Calculated properties

## titanium palladium indium antimonide (Ti2Pd2InSb) in I-42d
r²SCAN results
mean phonon frequency (Ti): 207 cm-1
mean phonon frequency (Pd): 152 cm-1
mean phonon frequency (In): 138 cm-1
mean phonon frequency (Sb): 143 cm-1

## Mg4B6O12Se in I-43m
r²SCAN results
mean phonon frequency (Mg): 328 cm-1
mean phonon frequency (B): 834 cm-1
mean phonon frequency (O): 583 cm-1
mean phonon frequency (Se): 153 cm-1

## LiYF4 (YLF) in I41/a
r²SCAN results
mean phonon frequency (Li): 403 cm-1
mean phonon frequency (Y): 201 cm-1
mean phonon frequency (F): 287 cm-1

## ScP3O9 in Cc
r²SCAN results
mean phonon frequency (Sc): 288 cm-1
mean phonon frequency (P): 648 cm-1
mean phonon frequency (O): 527 cm-1

## BaIn(BF4)F2 in P1
r2SCAN+rVV10 results
mean phonon frequency (Ba): 97 cm-1
mean phonon frequency (In): 79 cm-1
mean phonon frequency (B): 902 cm-1
mean phonon frequency (F): 302 cm-1

## Cu2HgGeSe2S2 in Fmm2
r²SCAN results
mean phonon frequency (Cu): 114 cm-1
mean phonon frequency (Hg): 57 cm-1
mean phonon frequency (Ge): 194 cm-1
mean phonon frequency (Se): 158 cm-1
mean phonon frequency (S): 255 cm-1

## sodium silver sulfide (NaAg3S2) in Fd-3m
r²SCAN results
mean phonon frequency (Na): 147 cm-1
mean phonon frequency (Ag): 72 cm-1
mean phonon frequency (S): 209 cm-1

## barium magnesium silicide (BaMg5Si3) in Cmcm
r²SCAN results
mean phonon frequency: 204 cm-1
Debye temperature of the mean phonon frequency: 391 K
widest phonon gap: 0 cm-1
zero point energy: 37.9 meV/atom
isochoric specific heat at 298 K: 0.597 J/(g K)

## cesium sodium vanadium fluoride (Cs2NaVF6) in C2/m
r2SCAN+U results
mean phonon frequency (Cs): 66 cm-1
mean phonon frequency (Na): 209 cm-1
mean phonon frequency (V): 323 cm-1
mean phonon frequency (F): 250 cm-1

## CsK2Yb(PO4)2 in P-3m1
r²SCAN results
mean phonon frequency (Cs): 67 cm-1
mean phonon frequency (K): 126 cm-1
mean phonon frequency (Yb): 140 cm-1
mean phonon frequency (P): 642 cm-1
mean phonon frequency (O): 466 cm-1

## orthorhombic MnCoSi
r²SCAN results
mean phonon frequency (Mn): 191 cm-1
mean phonon frequency (Co): 237 cm-1
mean phonon frequency (Si): 356 cm-1

## SrNi(SO4)2 in R-3
r2SCAN+U results
mean phonon frequency (Sr): 103 cm-1
mean phonon frequency (Ni): 211 cm-1
mean phonon frequency (S): 691 cm-1
mean phonon frequency (O): 521 cm-1

## BaAg2SiTe2Se2 in C2
r2SCAN+rVV10 results
mean phonon frequency (Ag): 67 cm-1
mean phonon frequency (Ba): 75 cm-1
mean phonon frequency (Si): 344 cm-1
mean phonon frequency (Te): 102 cm-1
mean phonon frequency (Se): 131 cm-1

## Gd(NO3)(OH)2 in P21
r2SCAN+rVV10 results
mean phonon frequency (Gd): 135 cm-1
mean phonon frequency (N): 947 cm-1
mean phonon frequency (H): 1646 cm-1
mean phonon frequency (O): 463 cm-1

## bismuth oxide (Bi4O7) in P-1
r²SCAN results
mean phonon frequency (Bi): 115 cm-1
mean phonon frequency (O): 349 cm-1

## BiB4O6(OH)3 in P-1
r2SCAN+rVV10 results
mean phonon frequency (Bi): 103 cm-1
mean phonon frequency (H): 1684 cm-1
mean phonon frequency (B): 904 cm-1
mean phonon frequency (O): 533 cm-1

## CdZn3O4 in P3m1
r²SCAN results
mean phonon frequency (Cd): 125 cm-1
mean phonon frequency (Zn): 180 cm-1
mean phonon frequency (O): 429 cm-1

## CoU2S5 in C2/c
r²SCAN results
mean phonon frequency (Co): 147 cm-1
mean phonon frequency (U): 89 cm-1
mean phonon frequency (S): 231 cm-1

## SrCaN4 in C2
r²SCAN results
mean phonon frequency (Sr): 135 cm-1
mean phonon frequency (Ca): 180 cm-1
mean phonon frequency (N): 472 cm-1

## Mn(SCN)2 in C2/m
r2SCAN+rVV10 results
mean phonon frequency (Mn): 150 cm-1
mean phonon frequency (C): 752 cm-1
mean phonon frequency (N): 562 cm-1
mean phonon frequency (S): 251 cm-1

## cobalt aluminum oxide (Co5AlO8) in R-3m
r2SCAN+U results
mean phonon frequency (Co): 302 cm-1
mean phonon frequency (Al): 428 cm-1
mean phonon frequency (O): 528 cm-1

## barium strontium ruthenium oxide (Ba3SrRu2O9) in P-3m1
r²SCAN results
mean phonon frequency (Ba): 91 cm-1
mean phonon frequency (Sr): 183 cm-1
mean phonon frequency (Ru): 260 cm-1
mean phonon frequency (O): 377 cm-1

## CaMg2AsP in P3m1
r²SCAN results
mean phonon frequency (Ca): 162 cm-1
mean phonon frequency (Mg): 249 cm-1
mean phonon frequency (As): 153 cm-1
mean phonon frequency (P): 243 cm-1

## thallium mercury tin selenide (Tl2HgSnSe4) in I-42m
r2SCAN+rVV10 results
mean phonon frequency (Tl): 40 cm-1
mean phonon frequency (Hg): 57 cm-1
mean phonon frequency (Sn): 140 cm-1
mean phonon frequency (Se): 123 cm-1